Crystal, Space group, System, Theory, Remark, Result
TaW, P21/m, -, DFT-HSE06, -, V/N 16.8 Å^3/atom
ordered Ge0.5Si0.5C, P-4m2, "(001) biaxial strain, ε = +2%", RS-DDH, -, calculated E_g (direct) 2.578 eV
TaCuAl, P-62m, in the unit cell of TaIrAl, vdW-DF-cx, -, calculated bandgap energy 0.00 eV
Ca2MgNAs, P4/mmm, -, DFT-PBEsol, -, second-order elastic constant C44 63.79 GPa; ν (Hill average) 0.174; longitudinal sound velocity v_l (polycrystalline) 6.682 km s⁻¹; shear sound speed (polycrystalline) 4.198 km s⁻¹; θ_D from elastic constants 517.4 K
SrMg2Cu2, I4/mmm, -, DFT-PBEsol, without LO-TO splitting, highest phonon wavenumber at q = 0 (without LO–TO splitting) 267 cm-1
AlB4N3P2, Imm2, -, optB88-vdW, -, V/N 9.4 Å^3/atom
Sc2GeTe, P63/mmc, -, DFT-HSE06, -, calculated bandgap energy 0.00 eV
rutile tungsten dioxide, -, "(100) biaxial strain, ε = -0.5%", DFT-PBEsol, -, "near-Fermi-level density of states (DOS, window half-width ≈ 0.2 eV) 0.242 states/eV per atom; intraband plasma frequency ω_p (isotropic average) 4.227 eV; product of resistivity and electron mean free path, averaged over directions 16.29 10⁻¹⁶ Ω m²; strain-induced change in total energy 0.629 meV/atom; ⟨σ_∥⟩ (tension positive) -1.890 GPa"
TaAg2Cu3, P4mm, under 8 GPa, DFT-HSE06, -, lowest zone-centre optic mode frequency (negative when imaginary) 79.38 cm-1
Sc3Te2Se, P-3m1, -, MS1, -, V/N 23.9 Å^3/atom
Hg3Ga3Te2SeI3, P31m, -, rVV10, -, calculated E_g (direct) 0.462 eV
BaAu, P63/mmc, in the unit cell of BaIr, WC, -, "near-Fermi-level density of states (DOS, window half-width ≈ 0.2 eV) 0.795 states/eV per atom; average band velocity magnitude at E_F 4.133 10⁵ m/s"
Na3TlI4, Cmmm, -, PET-MAD-S 1.6+D3(BJ) (machine-learned potential), -, ΔH_f -1.48 eV atom⁻¹
Sc6IrRu3Tl2, I4mm, -, PET-OMat-S (machine-learned potential), -, B_0 95 GPa
MgIn2SnS4, I-42m, -, DFT-r2SCAN, -, hole conductivity effective mass (directional harmonic mean) 0.530 m_0
Ca4AsSeSCl, I-4m2, -, DFT-r2SCAN, -, static dielectric constant ε_0 12.0